compound	symmetry	system	theory	result
CoNi2Al3	P4/mmm	-	PET-OMAD-S (machine-learned potential)	modulus of rigidity (Hill average) 72.90 GPa; E_Hill 190.4 GPa; stiffness matrix element C11 231.7 GPa; stiffness matrix element C12 120.7 GPa; stiffness matrix element C13 147.0 GPa; stiffness matrix element C33 183.7 GPa
Cs2SrSn2Se3S	Cm	-	PET-MAD-S 1.6 (machine-learned potential)	modulus of rigidity (Hill average) 9.68 GPa; E_Hill 25.16 GPa; Γ-point frequency of the computational cell's topmost phonon branch 235.9 cm-1; mixing enthalpy with respect to C2/m Cs2SrSn2Se4 and C2/m Cs2SrSn2S4 3.567 meV atom⁻¹; ν (Hill average) 0.300; aggregate compressional wave velocity V_P 2.724 km/s
Cs2Li4Br3Cl3	I222	-	DFT (PBEsol)	modulus of rigidity (Hill average) 9.18 GPa; E_Hill 23.95 GPa; Γ-point frequency of the computational cell's topmost phonon branch 383.4 cm-1; mixing enthalpy with respect to P-4m2 CsLi2Br3 and P-4m2 CsLi2Cl3 3.790 meV atom⁻¹; ν (Hill average) 0.304; aggregate compressional wave velocity V_P 3.140 km/s
lithium zinc arsenide (LiZnAs)	F-43m	constrained to the LiZnP lattice	PET-OMat-S+D3(BJ) (machine-learned potential)	modulus of rigidity (Hill average) 61.74 GPa; E_Hill 155.1 GPa; stiffness matrix element C11 170.7 GPa; stiffness matrix element C12 73.64 GPa; stiffness matrix element C44 72.54 GPa; ν (Hill average) 0.256